Simulation summary

low-cristobalite SiO2 (101) facet terminated by single silanols at 4.9/nm², surface O atom (bonded to Si, and to Hf of the adsorbate; 0.3 Å below the adsorbate-free surface's top heavy atom) beside the adsorbed product of the step O-Hf(C5H5)(NMe2)2* + H2O2 → O-Hf(C5H5)(NMe2)(OOH)* + HNMe2 (earlier: HfCp(NMe2)3 binds at O-H and loses NMe2 as HNMe2), surface coverage 0.61 nm⁻²
functional: HSE06 ΔSCF on r2SCAN+rVV10 geometries
remark: its lab check passed, but had no case like this; the product may have lower forms
O 1s core-level binding energy (CLBE, from the surface's pre-adsorption vacuum level, aligned to one measured peak): 536.41 eV
oxygen 1s core-electron binding energy shift (ΔCEBE) from the same level in the substrate: -1.54 eV